- Ag₃Cu₄ [#107], substitutional Zn impurity at the Cu site (Zn(Cu)) (site 2 of 4), 12.5% Zn: DFT (r2SCAN) density of states within about 0.4 eV of the Fermi level 0.283 states/eV per atom
- Ir₃RuO₈ [#148]: DFT (r2SCAN) (remark: doubtful: the average over energy may be far from the value at the Fermi level itself, and can even change the other way) density of states within about 0.4 eV of the Fermi level 0.606 states/eV per atom